Simulation summary

cubic Cr6GaP (Pm-3, #200) / AM05 / DOS near EF (about ±0.2 eV): 0.651 states/eV per atom
CaMnRuGe2 (I-4m2), spins up-up-down / AM05 / DOS near EF (about ±0.4 eV): 0.677 states/eV per atom / spin polarisation in the vicinity of the Fermi level: -3.61 % / maximum local spin moment: 2.644 μ_B / energy difference ΔE with respect to the FM-initialised solution: 140.6 meV per Mn atom
Mg3Cu4In (I4/mmm) / HSE06 / bulk modulus B: 75 GPa
Zr2SOH2Br2 (Pm) / rev-vdW-DF2 / lowest Γ-point phonon frequency excluding acoustic modes (imaginary reported as negative): 111.5 cm-1 / photon energy at which the absorption coefficient reaches 10 μm⁻¹: 2.635 eV / R(589 nm): 25.34 % / real refractive index (589 nm): 3.027 / extinction coefficient at 589 nm: 0.000 / real refractive index (193 nm): 1.765
Nb2PtCo3 (R-3m) / r2SCAN / atomic volume: 13 Å³ per atom
BeCdSe2 (I-42d) / r2SCAN / elastic Debye temperature θD: 281.9 K
monoclinic AgCd2GaSe4 (Cm, #8), under biaxial strain of +2% in the (010) plane / SevenNet-0+D3(BJ) (machine-learned potential) / atomic volume: 27 Å³ per atom
orthorhombic AlWTiHf2N5 (Imm2, #44), +2% [010] uniaxial strain / PET-OMat-S (machine-learned potential) / strain energy: 5.724 meV per atom / tension-positive uniaxial stress: 8.514 GPa
tetragonal FeIr3 (I4/mmm, #139) / SevenNet-l3i5 (machine-learned potential) / E_form: 0.0 eV/atom
orthorhombic silver gallium telluride (Amm2, #38), -2.4% [010] uniaxial strain / MVS / calculated energy gap: 0.0 eV [observed: unstrained AgGaTe2 (chalcopyrite, I-42d): band gap = 1.32 eV (300 K)]
hexagonal Cr4SiN3 (P63/mmc, #194) / PBEsol (remark: not the ground state; doubtful) / DOS near EF (about ±0.4 eV): 0.703 states/eV per atom / spin polarisation in the vicinity of the Fermi level: 20.39 % / maximum local spin moment: 2.259 μ_B
cubic ZrCoCu4 (F-43m, #216) / MACE-MPA-0 (machine-learned potential) / bulk modulus B: 152 GPa
trigonal Hf6NO (P-3, #147) / LAK (remark: doubtful: it includes the strain energy of another functional's geometry) / E_form: -1.2 eV/atom
tetragonal Ir8Ni (I4/mmm, #139), -0.75% [100] uniaxial strain / r2SCAN / cell parameter along the c axis: 3.827 Å / D_calc: 21.31 g cm⁻³ / mean distance to the closest neighbouring atom: 2.672 Å / shortest Ni–X distance (X in the first shell): 2.668 Å / longest Ni–neighbour distance in the first coordination sphere: 2.701 Å / average Poisson strain: 0.187 %
orthorhombic Mg2La3LuO8 (Amm2, #38) / PBEsol / E_form: -3.2 eV/atom
orthorhombic V3Re4Si (Pmmm, #47), same cell size and shape as V3Mn4Si / LDA / calculated energy gap: 0.0 eV